Task: estimate the DFT (r2SCAN) result for the (100) tetragonal B2CIr2La surface (I4/mmm) (3.8 Å thin film).
Answer: calculated band gap 0.00 eV

Q: What does DFT (PBEsol) give for orthorhombic CrMoO8Sr4 (Cmmm) (remark: doubtful)?
A: The volume is 13.2 Å³/atom.